- SiO2 on (001) silicon (model 2), mean line of the regular Si atoms inside the amorphous SiO2 in a stack: r2SCAN ΔSCF on HSE06 geometries (remark: one small model of the interface; includes this model's interface dipole) binding energy of the Si 2p core level from the top of the silicon valence band, calibrated using one experimental line 103.48 eV
- HfO2/nitrided SiO2/Si(001), mean line of the regular Si atoms inside the Si in a stack: r2SCAN ΔSCF on HSE06 geometries (remark: one small model of the interface) binding energy of the Si 2p core level from the top of the silicon valence band, calibrated using one experimental line 99.26 eV
- nitrided SiO2 on 4H-SiC(11-20), mean line of the regular Si atoms inside the amorphous SiO2 in a stack: HSE06 ΔSCF (remark: one small model of the interface; includes this model's interface dipole) EB(Si 2p) relative to E_VBM(4H-SiC), calibrated to one measured peak 102.06 eV
- Al2O3 on Si(001), mean line of the regular Si atoms inside the Si in a stack: PBEsol ΔSCF on HSE06 geometries (remark: one small model of the interface) binding energy of the Si 2p core level from the top of the silicon valence band, calibrated using one experimental line 99.62 eV